{"compound": "a-InGaZnO₄ (cooling rate 270 K/ps)", "system": "O atom (bonded to 1 In and 2 Ga at 1.83 to 2.30 Å), defect-free, quenched sample 2", "method": "HSE06 on r²SCAN geometries", "remark": "such values missed their lab check; a learned potential made the glass", "C_Q(¹⁷O) [MHz]": 6.09}